Computed values

DFT-r2SCAN gives the (010) facet of neodymium orthoantimonate (C2/c) an adsorption energy of NH3 on a metal or metalloid ion of -1.16 eV.

r2SCAN+U predicts that the (131) facet of MnTi2O6 (Fddd) (on: cation) has an adsorption energy of NH3 on a metal or metalloid ion of -1.50 eV.

r2SCAN+U gives the (001) facet of dicobalt trioxide (I4_1/amd) an adsorption energy of NH3 on a metal or metalloid ion of -1.23 eV.

DFT-r2SCAN gives the (10-12) facet of YPtAsO6 (P-31c) (on: cation) an adsorption energy of NH3 on a metal or metalloid ion of -2.41 eV.

DFT-r2SCAN predicts that the (001) facet of PtTi11O24 (Cm) (on: cation) has an adsorption energy of NH3 on a metal or metalloid ion of -2.20 eV.

DFT-r2SCAN predicts that the (0001) facet of CoGa5O9 (P-3) has an adsorption energy of NH3 on a metal or metalloid ion of -1.39 eV.

DFT-r2SCAN gives the (111) facet of cuprite red copper oxide (on: cation) an adsorption energy of NH3 on a metal or metalloid ion of -1.47 eV.

r2SCAN+U predicts that the (001) facet of CoMn2AuO6 (C2/m) (on: cation) (remark: with the NH3 split) has an adsorption energy of NH3 on a metal or metalloid ion of -3.19 eV.

DFT-r2SCAN gives the (001) facet of Al8SnO14 (C2/m) (on: cation) an adsorption energy of NH3 on a metal or metalloid ion of -1.86 eV.